DFT results

| Crystal | Symmetry | System | Functional | Distance from Hf to its farthest first-shell neighbor [Å] | Strain perpendicular to the (001) plane [%] |
|---|---|---|---|---|---|
| Ti2TaHfSi4 | Pmmm | +1% biaxial strain in the (001) plane | DFT (PBEsol) | 2.935 | -0.980 |